Simulation summary

rev-vdW-DF2 predicts that the band of the Si-H stretch of SiH bonded to three Si (one mode per cell) at the reacting site after the step Ge2H6(g) → Ge2H5* + H* (at neighbouring atoms of two dimers in one row (bare Si and bare Si)) on silicon (001) (clean, 2x1 reconstruction) (cell area 2.4 nm²) (remark: the product may have lower forms) has an average length of the stretching bonds of 1.509 Å. r²SCAN+rVV10 gives the band of the O-H stretch of hydrogen-bonded OH bonded to Si (the lower in wavenumber of 2 such; one mode per cell) at the reacting site after the step O-H* + SiMe2(NMe2)2 → O-SiMe(NMe2)2* + CH4 on alpha-cristobalite SiO2 (101) surface carrying 4.9 × 10¹⁴ single silanols/cm² (cell area 1.6 nm²) (remark: the product may have lower forms) an average length of the stretching bonds of 1.019 Å, a Cartesian interatomic force constant along the bond of 26.3 eV/Å² and a length of the H···N hydrogen bond of 1.65 Å.